First-principles data

At the PET-OMat-S (machine-learned potential) level, the SrNi<sub>2</sub>Ge<sub>2</sub> (101) surface in I4/mmm, No. 139 (3.8 Å film) shows a surface energy per unit area of 0.90 J/m^2.
At the HSE06 hybrid DFT level, the Ga<sub>3</sub>N<sub>2</sub>P (100) surface in Imm2, No. 44 (5.1 Å film) shows a mean NN distance of 1.966 angstrom, a film thickness (nucleus to nucleus) of 4.263 angstrom and a separation of the closest pair of atoms of 1.859 angstrom.
According to r2SCAN meta-GGA, a neutral Ge vacancy (site 1 of 7) in SnGe13 in Imm2 (28-atom cell) has a density of states N(E) averaged over approximately E<sub>F</sub> ± 0.4 eV of 0.146 states/eV per atom.
According to r2SCAN meta-GGA, As at the Ge position (6-fold site) in TiV<sub>3</sub>C<sub>2</sub>Ge<sub>2</sub> in P3m1, No. 156 (1 in 8) has a length of lattice vector a of 3.039 angstrom, a unit-cell parameter c of 12.10 angstrom, a ⟨d⟩ from the doped site to its 6 NNs of 2.559 angstrom and a volume change per atom of 0.076 %.
At the MACE-MPA-0 (machine-learned potential) level, ZrTi<sub>2</sub>V<sub>6</sub>Mn<sub>3</sub> in Immm, No. 71 shows a volume of 13.8 A^3/atom.
According to HSE06 hybrid DFT, Sc<sub>2</sub>Ag<sub>3</sub> in I4/mmm, No. 139 has a density of states N(E) averaged over approximately E<sub>F</sub> ± 0.2 eV of 0.450 states/eV per atom.
According to r²SCAN+SOC, the (11-20) surface of Ti2InN in R-3m (4.6 Å film) has a work function of 3.77 eV.
At the vdW-DF-cx level, the ordered Sc<sub>0.5</sub>In<sub>0.5</sub>N (010) surface in Pmma, No. 51 (8.1 Å film) shows a computed electronic band gap of 0.00 eV.
At the GGA-PBEsol level, Nb6TaMo4Ti in Immm shows a computed electronic band gap of 0.00 eV.
According to HSE06 hybrid DFT, the V<sub>7</sub>Cr (100) surface in I4/mmm, No. 139 (6.2 Å film) has a density of states N(E) averaged over approximately E<sub>F</sub> ± 0.2 eV of 0.973 states/eV per atom.
According to SCAN, a neutral O vacancy in SrPtPoO<sub>6</sub> in P312, No. 149 (27-atom cell) has a computed largest energy gap near the Fermi level of 1.249 eV and a computed energy of the lowest unoccupied state relative to the highest occupied state of 0.774 eV.
At the GGA-PBEsol level, AlIn<sub>2</sub>Sb<sub>3</sub> in Imm2, No. 44 shows an average distance between Al and its 8 nearest neighbours of 3.105 angstrom.
At the rev-vdW-DF2 level, the IrNiSi<sub>4</sub> (11-20) surface in R-3m, No. 166 (3.9 Å film) (remark: doubtful: it includes the strain energy of another functional's geometry) shows a surface energy per unit area of 1.52 J/m^2.
According to r2SCAN meta-GGA, a neutral Ge vacancy (site 5 of 6) in SnGe<sub>6</sub> in R-3m, No. 166 (42-atom cell) has a density of states N(E) averaged over approximately E<sub>F</sub> ± 0.4 eV of 0.164 states/eV per atom.
According to r²SCAN+rVV10, a neutral Zr vacancy (site 1 of 2) in Zr<sub>3</sub>Cr<sub>2</sub>N<sub>5</sub> in C2/m, No. 12 (30-atom cell) has a density of states N(E) averaged over approximately E<sub>F</sub> ± 0.4 eV of 0.239 states/eV per atom, a spin polarization near the Fermi level of -12.89 %, a net spin magnetisation per cell of 13.35 Bohr magnetons and a largest local magnetic moment (spin contribution) of 2.422 Bohr magnetons.
At the DFT-LDA level, Y5CuGa4 in P4/mmm shows a density of states N(E) averaged over approximately E<sub>F</sub> ± 0.2 eV of 0.664 states/eV per atom.